Computed values

compound  space group  case  functional  remark  ΔH_f [eV per atom]  lab value
InAlN2  Cm  -  r2SCAN meta-GGA  -  -0.78  -
Zr4O7Te  Pmm2  -  MACE-MPA-0 (machine-learned potential)  doubtful: it relaxed to a cell whose proportions differ from the given one's by over 8%  -3.05  -
Li2MgCd  Fm-3m  -  DFT-LDA  -  -0.20  -
Nb4AsP3  Cc  ordering with Cc symmetry, 50% of pairs unlike  DFT (PBE)  -  -0.94  -
CrMnPt2Cd2  Pm  -  optB88-vdW  doubtful: it includes the strain energy of another functional's geometry  0.07  -
MoWN2  P4/mmm  -  PET-OMat-S (machine-learned potential)  -  0.02  -
BiMnSe3  C2/m  -  r2SCAN meta-GGA  doubtful: it includes the strain energy of another functional's geometry  -0.43  -
Pt2Cu  I4/mmm  -  r2SCAN+rVV10  doubtful: it includes the strain energy of another functional's geometry  -0.09  -
LiBiPb2O6  P4/mmm  -  DFT (PBEsol)  doubtful: it includes the strain energy of another functional's geometry  -0.84  -
In3NPAs  Cm  -  DFT (PBEsol)  -  0.02  -
KZnErH6  P3m1  -  DFT (PBEsol)  not the ground state  -0.21  -
SnGeTe2  C2/m  C2/m site ordering  DFT-LDA  doubtful: it includes the strain energy of another functional's geometry  -0.14  -
TiPtSe2Te2  Pm  -  PBE+D3(BJ)  -  -0.59  -
ZrSi5C3Ge3  P3m1  -  DFT (PBEsol)  -  0.10  -
Zn2SeTe  P3m1  -  DFT (PBEsol)  -  -0.50  -
Cs6OI4  R-3c  -  SevenNet-0 (machine-learned potential)  -  -1.51  -
BiSb3Te6  -  two-dimensional (2D) nanosheet  PW91  doubtful: it includes the strain energy of another functional's geometry  -0.13  -
GeGa2Te4  R-3m  -  optB86b-vdW  doubtful: it includes the strain energy of another functional's geometry  -0.15  -
ZrMoCN  R3m  -  MACE-MPA-0 (machine-learned potential)  -  -0.75  -
O3-type NaCrS2  -  -  DFT-LDA  doubtful: it includes the strain energy of another functional's geometry  -1.06  -
WMoTe4  Pmma  -  DFT-LDA  doubtful: it includes the strain energy of another functional's geometry  -0.19  -
Pb3HfZr2O9  Cmmm  -  SevenNet-0 (machine-learned potential)  -  -2.47  -
rock-salt NbC  Fm-3m  -  WC  -  -0.64  formation enthalpy -138.9 kJ/mol, or -0.7198 eV/atom (298 K)
CdHgSSe  P3m1  -  vdW-DF  -  -0.56  -